Relaxed structures from a DFT study of CF4 adsorbed on bare Pd(111)

They can include metastable forms and reference structures, such as a clean host or a free molecule. Learned potentials proposed many of the starting structures, and made any amorphous part.

A slab (CF4Pd64), relaxed in r2SCAN+rVV10 with the first 32 atoms held:
69
Lattice="11.0037 0 0 -5.5019 9.5295 0 0 0 24" pbc="T T F"
Pd 0 1.589 5
Pd 2.751 1.589 5
Pd 5.503 1.589 5
Pd 8.254 1.589 5
Pd -1.375 3.971 5
Pd 1.375 3.971 5
Pd 4.127 3.971 5
Pd 6.878 3.971 5
Pd -2.751 6.354 5
Pd 0 6.354 5
Pd 2.751 6.354 5
Pd 5.503 6.354 5
Pd -4.127 8.736 5
Pd -1.375 8.736 5
Pd 1.375 8.736 5
Pd 4.127 8.736 5
Pd 1.375 0.794 7.246
Pd 4.127 0.794 7.246
Pd 6.878 0.794 7.246
Pd 9.629 0.794 7.246
Pd 0 3.177 7.246
Pd 2.751 3.177 7.246
Pd 5.503 3.177 7.246
Pd 8.254 3.177 7.246
Pd -1.375 5.559 7.246
Pd 1.375 5.559 7.246
Pd 4.127 5.559 7.246
Pd 6.878 5.559 7.246
Pd -2.751 7.942 7.246
Pd 0 7.942 7.246
Pd 2.751 7.942 7.246
Pd 5.503 7.942 7.246
Pd 0.002 -0.001 9.481
Pd 2.752 0 9.481
Pd 5.503 0 9.481
Pd 8.255 0 9.48
Pd -1.374 2.382 9.48
Pd 1.377 2.382 9.48
Pd 4.128 2.382 9.481
Pd 6.879 2.382 9.481
Pd -2.75 4.765 9.48
Pd 0.001 4.765 9.479
Pd 2.753 4.765 9.48
Pd 5.503 4.765 9.481
Pd -4.125 7.147 9.481
Pd -1.375 7.147 9.479
Pd 1.377 7.147 9.479
Pd 4.128 7.147 9.48
Pd 0.011 1.581 11.738
Pd 2.763 1.582 11.738
Pd 5.513 1.583 11.738
Pd 8.264 1.582 11.739
Pd -1.366 3.964 11.735
Pd 1.388 3.963 11.733
Pd 4.138 3.965 11.737
Pd 6.888 3.965 11.738
Pd -2.741 6.348 11.737
Pd 2.763 6.348 11.738
Pd 5.513 6.347 11.739
Pd 0.011 6.351 11.732
Pd -4.115 8.73 11.739
Pd -1.365 8.731 11.738
Pd 1.387 8.731 11.737
Pd 4.138 8.729 11.738
F 0.008 6.232 14.748
F -0.994 4.313 14.807
F 1.169 4.405 14.78
C 0.066 4.994 15.22
F 0.082 5.027 16.541

A slab (CF4Pd64), relaxed in r2SCAN+rVV10 with the first 32 atoms held:
69
Lattice="11.0037 0 0 -5.5019 9.5295 0 0 0 24" pbc="T T F"
Pd 0 1.589 5
Pd 2.751 1.589 5
Pd 5.503 1.589 5
Pd 8.254 1.589 5
Pd -1.375 3.971 5
Pd 1.375 3.971 5
Pd 4.127 3.971 5
Pd 6.878 3.971 5
Pd -2.751 6.354 5
Pd 0 6.354 5
Pd 2.751 6.354 5
Pd 5.503 6.354 5
Pd -4.127 8.736 5
Pd -1.375 8.736 5
Pd 1.375 8.736 5
Pd 4.127 8.736 5
Pd 1.375 0.794 7.246
Pd 4.127 0.794 7.246
Pd 6.878 0.794 7.246
Pd 9.629 0.794 7.246
Pd 0 3.177 7.246
Pd 2.751 3.177 7.246
Pd 5.503 3.177 7.246
Pd 8.254 3.177 7.246
Pd -1.375 5.559 7.246
Pd 1.375 5.559 7.246
Pd 4.127 5.559 7.246
Pd 6.878 5.559 7.246
Pd -2.751 7.942 7.246
Pd 0 7.942 7.246
Pd 2.751 7.942 7.246
Pd 5.503 7.942 7.246
Pd 0.001 -0.001 9.481
Pd 2.752 -0.001 9.48
Pd 5.503 0 9.481
Pd 8.254 0 9.481
Pd -1.374 2.382 9.48
Pd 1.377 2.382 9.479
Pd 4.128 2.382 9.479
Pd 6.879 2.382 9.48
Pd -2.75 4.765 9.481
Pd 0.001 4.765 9.48
Pd 2.753 4.765 9.479
Pd 5.504 4.765 9.48
Pd -4.125 7.146 9.481
Pd -1.374 7.147 9.48
Pd 1.377 7.147 9.481
Pd 4.128 7.147 9.48
Pd 0.01 1.581 11.735
Pd 2.765 1.581 11.732
Pd 5.514 1.582 11.738
Pd 8.263 1.582 11.738
Pd -1.365 3.965 11.738
Pd 1.387 3.967 11.733
Pd 4.139 3.966 11.737
Pd 6.889 3.965 11.739
Pd -2.74 6.347 11.739
Pd 0.011 6.348 11.738
Pd 2.763 6.348 11.738
Pd 5.513 6.347 11.738
Pd -4.115 8.728 11.738
Pd -1.363 8.729 11.738
Pd 1.387 8.729 11.738
Pd 4.137 8.729 11.738
F 2.554 1.749 14.769
F 0.389 1.798 14.805
F 1.514 3.648 14.783
C 1.492 2.399 15.227
F 1.515 2.401 16.548

A slab (CF4Pd64), relaxed in rev-vdW-DF2 with the first 32 atoms held:
69
Lattice="11.0752 0 0 -5.5376 9.5914 0 0 0 24.156" pbc="T T F"
Pd 0 1.599 5.033
Pd 2.769 1.599 5.033
Pd 5.539 1.599 5.033
Pd 8.308 1.599 5.033
Pd -1.384 3.997 5.033
Pd 1.384 3.997 5.033
Pd 4.154 3.997 5.033
Pd 6.923 3.997 5.033
Pd -2.769 6.395 5.033
Pd 0 6.395 5.033
Pd 2.769 6.395 5.033
Pd 5.539 6.395 5.033
Pd -4.154 8.793 5.033
Pd -1.384 8.793 5.033
Pd 1.384 8.793 5.033
Pd 4.154 8.793 5.033
Pd 1.384 0.799 7.293
Pd 4.154 0.799 7.293
Pd 6.923 0.799 7.293
Pd 9.692 0.799 7.293
Pd 0 3.198 7.293
Pd 2.769 3.198 7.293
Pd 5.539 3.198 7.293
Pd 8.308 3.198 7.293
Pd -1.384 5.595 7.293
Pd 1.384 5.595 7.293
Pd 4.154 5.595 7.293
Pd 6.923 5.595 7.293
Pd -2.769 7.994 7.293
Pd 0 7.994 7.293
Pd 2.769 7.994 7.293
Pd 5.539 7.994 7.293
Pd 2.765 0.003 9.54
Pd 5.535 0.003 9.54
Pd 8.304 0.003 9.54
Pd 11.072 0.003 9.541
Pd 1.381 2.4 9.54
Pd 4.15 2.401 9.54
Pd 6.919 2.401 9.54
Pd 9.688 2.4 9.54
Pd -0.003 4.798 9.539
Pd 2.766 4.799 9.54
Pd 5.535 4.798 9.541
Pd 8.303 4.798 9.54
Pd -1.388 7.197 9.538
Pd 1.382 7.197 9.539
Pd 4.15 7.197 9.54
Pd 6.918 7.197 9.54
Pd 0.002 1.599 11.809
Pd 2.771 1.599 11.809
Pd 5.54 1.599 11.809
Pd 8.309 1.599 11.809
Pd -1.382 3.996 11.807
Pd 1.387 3.996 11.809
Pd 4.155 3.997 11.809
Pd 6.924 3.997 11.809
Pd -2.768 6.395 11.805
Pd 0.003 6.395 11.803
Pd 2.771 6.394 11.808
Pd 5.54 6.394 11.809
Pd -4.151 8.793 11.809
Pd -1.382 8.793 11.808
Pd 1.387 8.793 11.809
Pd 4.155 8.792 11.809
F -0.152 6.485 15.078
F -1.249 4.599 15.15
F -2.333 6.493 15.156
C -1.229 5.866 15.573
F -1.181 5.89 16.906

A slab (CF4Pd64), relaxed in vdW-DF2 with the first 32 atoms held:
69
Lattice="11.5682 0 0 -5.7841 10.0183 0 0 0 25.2312" pbc="T T F"
Pd 0 1.671 5.256
Pd 2.892 1.671 5.256
Pd 5.785 1.671 5.256
Pd 8.677 1.671 5.256
Pd -1.446 4.175 5.256
Pd 1.445 4.175 5.256
Pd 4.339 4.175 5.256
Pd 7.231 4.175 5.256
Pd -2.892 6.68 5.256
Pd 0 6.68 5.256
Pd 2.892 6.68 5.256
Pd 5.785 6.68 5.256
Pd -4.339 9.184 5.256
Pd -1.446 9.184 5.256
Pd 1.445 9.184 5.256
Pd 4.339 9.184 5.256
Pd 1.445 0.835 7.618
Pd 4.339 0.835 7.618
Pd 7.231 0.835 7.618
Pd 10.123 0.835 7.618
Pd 0 3.34 7.618
Pd 2.892 3.34 7.618
Pd 5.785 3.34 7.618
Pd 8.677 3.34 7.618
Pd -1.446 5.844 7.618
Pd 1.445 5.844 7.618
Pd 4.339 5.844 7.618
Pd 7.231 5.844 7.618
Pd -2.892 8.349 7.618
Pd 0 8.349 7.618
Pd 2.892 8.349 7.618
Pd 5.785 8.349 7.618
Pd -0.002 0.002 9.964
Pd 2.89 0.003 9.963
Pd 5.783 0.003 9.964
Pd 8.675 0.002 9.964
Pd 1.445 2.506 9.964
Pd 4.337 2.507 9.964
Pd 7.229 2.506 9.963
Pd 10.121 2.504 9.962
Pd 0 5.011 9.96
Pd 2.891 5.011 9.964
Pd 5.782 5.011 9.963
Pd 8.674 5.011 9.959
Pd -1.447 7.517 9.959
Pd 1.447 7.517 9.961
Pd 4.337 7.516 9.963
Pd 7.227 7.517 9.961
Pd 0.008 1.666 12.334
Pd 2.9 1.667 12.333
Pd 5.791 1.667 12.333
Pd 8.683 1.665 12.333
Pd -1.439 4.168 12.32
Pd 1.455 4.17 12.332
Pd 4.345 4.171 12.333
Pd 7.236 4.171 12.331
Pd -2.888 6.678 12.319
Pd 0.01 6.678 12.32
Pd 2.901 6.676 12.333
Pd 5.79 6.676 12.332
Pd -4.331 9.182 12.332
Pd -1.439 9.183 12.33
Pd 1.454 9.182 12.333
Pd 4.346 9.18 12.333
F -1.422 4.551 15.603
F -2.563 6.439 15.597
F -0.357 6.483 15.603
C -1.449 5.825 16.053
F -1.452 5.827 17.401
